PET-OMat-S (machine-learned potential) predicts that the (100) surface plane of chromium phosphide (I4₁md) (7.5 Å film) has a surface energy of 2.3 J/m2.